Crystal & Space group & Theory & Debye temperature ΘD from the average sound velocity [K] \\
\hline
Ti3VC2N2 & Cm & PBEsol & 958.4 \\
CaPbSn2TeS3 & No. 12 & MACE-MPA-0 (machine-learned potential) & 226.5 \\
In5GaP6 (indium gallium phosphide) & No. 5 & SevenNet-0 (machine-learned potential) & 281.4 \\
Cu5Ge (copper germanide) & No. 65 & PBEsol & 348.5 \\
intermetallic MgPd6Zn5 & No. 65 & PBEsol & 340.4 \\
intermetallic Sr2Pd6Sn & No. 12 & r2SCAN & 237.7 \\
GeHfO3 & No. 160 & PBEsol & 353.6 \\
intermetallic CoNi4Ag3 & No. 65 & PBEsol & 353.2 \\